CaAu2SiS4 (#23); DFT (LDA); hole mass (harmonic mean over directions): 0.587 m_e
Cd5ZnSSe5 (#156); LDA+U; hole mass (harmonic mean over directions): 0.143 m_e
TeBr4 (I41/amd); rSCAN (remark: doubtful); hole mass (harmonic mean over directions): 2.545 m_e
Cd6SSeTe4 (P3m1); SCAN; hole mass (harmonic mean over directions): 0.222 m_e
dry ice (carbon dioxide), at 2 GPa; DFT (LDA) (remark: doubtful); hole mass (harmonic mean over directions): 3.056 m_e
ordered SrSi0.5Ge0.5H6 (#166), +2.4% biaxial strain in the (0001) plane; DFT-r2SCAN (remark: doubtful); hole mass (harmonic mean over directions): 0.759 m_e
ScBiO3 (#9), -0.75% uniaxial strain along [001]; DFT-PBEsol (remark: doubtful); hole mass (harmonic mean over directions): 1.633 m_e
ordered Hg0.4Mg0.6S0.8Se0.2 (#160); EV93; hole mass (harmonic mean over directions): 0.442 m_e
BaAl2ZrO6 (#155); DFT (LDA); hole mass (harmonic mean over directions): 1.018 m_e
CdZn6Se7 (#160); DFT-r2SCAN; hole mass (harmonic mean over directions): 0.442 m_e
ZnSnSSe (P63mc), +1% biaxial strain in the (0001) plane, other dimensions held; rev-vdW-DF2; hole mass (harmonic mean over directions): 0.598 m_e; energy relative to the unstrained cell: 1.291 meV/atom; mean in-plane stress, positive in tension: 0.884 GPa
LaAgF4 (#123); DFT-HSE06 (remark: doubtful); hole mass (harmonic mean over directions): 7.979 m_e
C10H12N2O4 (#2); PBEsol+D3(BJ); hole mass (harmonic mean over directions): 2.142 m_e
PdS2Br6 (#2); r2SCAN+rVV10 (remark: doubtful); hole mass (harmonic mean over directions): 1.524 m_e
ScSbSe3 (#11), -0.8% biaxial strain in the (001) plane; rVV10; hole mass (harmonic mean over directions): 0.554 m_e; energy relative to the unstrained cell: 0.959 meV/atom; mean in-plane stress, positive in tension: -0.715 GPa
C13H16Ru (P212121), at 4 GPa; vdW-DF-cx (remark: doubtful); hole mass (harmonic mean over directions): 8.961 m_e
TiSi2O6 (#5), +1.2% uniaxial strain along [010]; DFT (LDA) (remark: doubtful); hole mass (harmonic mean over directions): 3.143 m_e
ordered GaSi0.5Ge0.5O3 (#157), at 6 GPa; DFT-r2SCAN; hole mass (harmonic mean over directions): 0.977 m_e
Pb2HgO2Cl2 (#12); DFT-PBEsol; hole mass (harmonic mean over directions): 0.997 m_e
C18H16O4S2 (#14), at 2 GPa; DFT (LDA); hole mass (harmonic mean over directions): 1.799 m_e
ferroelectric LiTaO3 (R3c); DFT-PBEsol (remark: doubtful); hole mass (harmonic mean over directions): 1.802 m_e
ScHf2NbO8 (#119), on the lattice of AlHf2NbO8; DFT-r2SCAN; hole mass (harmonic mean over directions): 2.925 m_e
LiTaS3 (#62), +3% biaxial strain in the (010) plane; AM05; hole mass (harmonic mean over directions): 1.472 m_e
rubidium dibromoiodide (#166), +1.2% uniaxial strain along [0001]; GLLB-SC (remark: doubtful); hole mass (harmonic mean over directions): 2.505 m_e